First-principles data

Within a calculation of effective masses (r²SCAN on HSE06's structure, without spin-orbit coupling), SrGa4O7 (C2/c) (remark: or more) is found to have a hole effective mass in the heaviest direction of 50 m_e.

the Ga$_{23}$Si$_2$As$_{12}$P$_{11}$ (11$\bar{2}$0) surface (P3m1) was studied in r2SCAN, where its surface energy γ equals 0.79 J m⁻².

Within r²SCAN+rVV10, NaAlTe$_2$ (Fdd2) is found to have an average volume per atom of 31.4 A^3/atom.

Within r2SCAN, RbYO$_2$ (R$\bar{3}$m) is found to have an average volume per atom of 17.1 A^3/atom.